Q: What does r2SCAN+D3(BJ) give for the (001) surface of orthorhombic hafnium molybdenum germanide HfMoGe (space group Pnma) (4.1 Å thin film)?
A: The γ_surf is 2.64 J/m².

Task: estimate the MACE-MPA-0 (machine-learned potential) result for the (010) surface of CuHg2InSe4 (space group Cm) (4.2 Å film).
Answer: γ_surf 0.16 J/m²

Task: estimate the PET-OMat-S (machine-learned potential) result for the (010) surface of Ag2MnCr2S6 (space group C2/m) (5.1 Å film).
Answer: γ_surf 0.54 J/m²

Task: estimate the HSE06 result for the (10-11) surface of rhombohedral tungsten telluride W3Te4 (space group R-3) (14.1 Å thin film) (remark: doubtful: it includes the strain energy of another functional's geometry).
Answer: γ_surf 0.26 J/m²

Q: What does r²SCAN give for the (101) surface of Ti5Se4 (space group I4/m) (12.9 Å film)?
A: The γ_surf is 1.41 J/m².

Task: estimate the GGA-PBEsol result for the (001) surface of Y3Te2S2 (space group C2/m) (7.2 Å film).
Answer: γ_surf 0.43 J/m²

Task: estimate the GGA-PBEsol result for the (001) surface of β-BH4K (13.0 Å thin film).
Answer: γ_surf 0.12 J/m²

Task: estimate the WC result for the (100) surface of tetragonal cadmium tin telluride CdSn2Te3 (space group I4/mmm) (8.8 Å thin film) (remark: doubtful: it includes the strain energy of another functional's geometry).
Answer: γ_surf 0.34 J/m²

Task: estimate the PET-OMAD-S (machine-learned potential) result for the (010) surface of orthorhombic Al2In3N2P3 (space group Imm2) (7.7 Å thin film).
Answer: γ_surf 0.93 J/m²

Q: What does GGA-PBEsol give for the (11-20) surface of AlGeP (space group P3m1) (3.9 Å film)?
A: The γ_surf is 0.82 J/m².

Q: What does MACE-MPA-0+D3(BJ) (machine-learned potential) give for the (100) surface of orthorhombic BaClO2Sb (space group Cmcm) (8.7 Å thin film)?
A: The γ_surf is 0.93 J/m².

Q: What does r²SCAN give for the (001) surface of α-O4TeV (12.1 Å thin film)?
A: The γ_surf is 0.51 J/m².